gas-phase reaction SnMe3(tBu) → SnHMe3 + Me2C=CH2 by r²SCAN-D4//PBE0-D3(BJ) (remark: not checked against measurements) → ΔH‡ (298 K), one step 307.2 kJ mol⁻¹